Computed values

| Formula | Case | Method | Remark | Result |
|---|---|---|---|---|
| N vacancy near the interface of SiO2 on Si3N4 (model 2) | 0.4 Å from interface 2 in a-SiO2, coordinated by 3 Si | HSE06 | one site in one model; includes a wider rearrangement of the stack; the defect moves or rebonds away from this site; this method missed its lab check | thermodynamic charge-state transition energy (+1/-1) measured from the valence band top of amorphous Si3N4 2.42 eV; depth of the (+1/-1) defect level below the conduction band edge of amorphous Si3N4 2.02 eV; thermodynamic charge-state transition energy (+1/-1) measured from the valence band top of amorphous SiO2 5.05 eV; depth of the (+1/-1) defect level below the conduction band edge of amorphous SiO2 2.42 eV |
| H_i near the a-Al2O3/a-Si3N4 interface | within amorphous Si3N4, 2.4 Å off interface 2, attached to 1 N in charge state q = +1, to 1 Si in charge state q = -1 | HSE06 | one site in one model; a metastable level; not converged with the cell's size; this method missed its lab check | thermodynamic charge-state transition energy (0/-1) measured from the valence band top of amorphous Si3N4 0.56 eV; depth of the (0/-1) defect level below the conduction band edge of amorphous Si3N4 3.88 eV; thermodynamic charge-state transition energy (0/-1) measured from the valence band top of amorphous Al2O3 2.69 eV; depth of the (0/-1) defect level below the conduction band edge of amorphous Al2O3 2.75 eV |
| V_Ga near the interface of Si3N4 on polar Al0.25Ga0.75N surfaces | distance into Al0.25Ga0.75N from interface 1 of 5.8 Å, interface 1 being the metal-polar (0001) face of Al0.25Ga0.75N against Si3N4, neighbours 4 N | HSE06 | one site in one model; this method missed its lab check | thermodynamic charge-state transition energy (-1/-2) measured from the valence band top of amorphous Si3N4 1.13 eV; depth of the (-1/-2) defect level below the conduction band edge of amorphous Si3N4 3.32 eV; ε(-2/-3) − E_VBM, Al0.25Ga0.75N 2.44 eV; CTL (-2/-3) depth below the Al0.25Ga0.75N CBM 1.28 eV; thermodynamic charge-state transition energy (-2/-3) measured from the valence band top of amorphous Si3N4 1.62 eV; depth of the (-2/-3) defect level below the conduction band edge of amorphous Si3N4 2.83 eV |